Calculated properties

Task: estimate the RPA@PBEsol//r²SCAN+rVV10 result for SiH2Cl2 adsorbed on bare α-Al2O3(0001) (coverage 0.73 per nm², intact) (remark: not checked against measurements; at best metastable, as a reacted form is lower in r2SCAN+rVV10).
Answer: adsorption energy E_ads (negative = exothermic) -0.66 eV

Task: estimate the LC-ωPBE-D3(BJ)/SMD//B3LYP-D4 result for combined attack by HF(aq) and H3O⁺(aq) on the SiON model cluster Si(NHSiH3)(OSiH3)(OH)-NHSiH3 with rupture of the Si–N bond (3 additional explicit water molecules, 1 M preassociated etchant, alternative associative pathway, not the lowest path found) (remark: this method missed its lab check; rough, as a constrained structure stands in for a saddle; ωB97M-V's Si-N barriers are far below those from measured etch rates).
Answer: Gibbs energy of activation at 25 °C taken as the largest increase from the reactants or any preceding minimum 34.7 kJ mol⁻¹

Task: estimate the rev-vdW-DF2//r²SCAN+rVV10 result for the reaction O-H* + Ru(tmm)(CO)3 → O-Ru(CO)3(tmm·H)* (Ru(tmm)(CO)3 = tricarbonyl(trimethylenemethane)ruthenium) at a full inhibitor layer of bis(dimethylamino)dimethylsilane (bound by SiMe2(NMe2)2 + H* → SiC4H12N* + C2H7N; 0.7 per nm²) on methylated amorphous SiO2 with 2.8 Si-CH3/nm² and 1.4 OH/nm² (model of SiOCH) (surface cell area 1.45 nm²) (remark: not checked against measurements; one patch of a glass that a learned potential made; the slab may have a lower form).
Answer: transition-state energy referenced to the reactants at infinite separation 1.34 eV, ΔE‡ (from the adsorbed state) 1.87 eV, change in transition-state energy on inhibition, inhibited minus uninhibited, most favourable site on each surface 0.87 eV and reaction energy with the products still adsorbed, referenced to the separated reactants 0.49 eV

Task: estimate the r²SCAN-D4//ωB97X-D3(BJ) result for the gas-phase dissociative ionization e⁻ + ZnH(OH) → ZnH + OH⁺ + 2 e⁻ (remark: not checked against measurements).
Answer: Eth (thermochemical, 0 K) 17.23 eV

Task: estimate the harmonic transition-state theory on r²SCAN+rVV10//rev-vdW-DF2 result for the reaction SiH2CH3* → CH3* + SiH2* on Si-terminated C54-TiSi2(111) (remark: the same calculation in rev-vdW-DF2 missed its lab check on barriers).
Answer: decadic logarithm of the forward rate coefficient in s⁻¹ at 200 °C 3.2, decadic logarithm of the forward rate coefficient in s⁻¹ at 300 °C 4.9, decadic logarithm of the forward rate coefficient in s⁻¹ at 400 °C 6.0 and 300 °C reverse rate constant per site at unit coverages, log10(k/s⁻¹) 6.8

Q: What does HSE06 hybrid DFT give for self-trapped holes (a peroxide at charge +2) in amorphous In-Ga oxide (In:Ga = 3:1) (on atoms within a few Å of an O site at the top of the valence band, originally bonded to In at 2.05 Å, In at 2.14 Å, In at 2.19 Å) (remark: a learned potential made the glass; not checked against measurements, and a related check on crystals missed; a single hole may be bound too weakly; one site in one model; a lower form of another sort isn't counted)?
A: The effective correlation energy U is -1.79 eV.

Q: What does HSE06 on r²SCAN geometries give for an O atom (bonded to 1 In and 2 Ga; 3.00 Å from the defect) at an O vacancy holding one H (charge +1; as H on metal; the missing O was bonded to 2 Ga and 1 Zn; nearest metals Ga at 1.9 Å, Zn at 2.4 Å, Ga at 2.9 Å, Ga at 3.0 Å and In at 3.5 Å) in amorphous InGaZnO4 (remark: such values missed their lab check; a learned potential made the glass)?
A: The nuclear quadrupole coupling constant C_Q of ¹⁷O is 3.66 MHz.

Q: What does rev-vdW-DF2 give for CH3C(CH3)NH/CoSi(100) with mixed Co/Si termination?
A: The shortest adsorbate-to-substrate C–Co bond distance is 2.06 Å, the shortest adsorbate-to-substrate N–Si bond distance is 1.87 Å, the shortest adsorbate-to-substrate N–Co bond distance is 2.01 Å, the adsorbate C–C bond length is 1.51 Å and the r(C–N) within the adsorbate is 1.40 Å.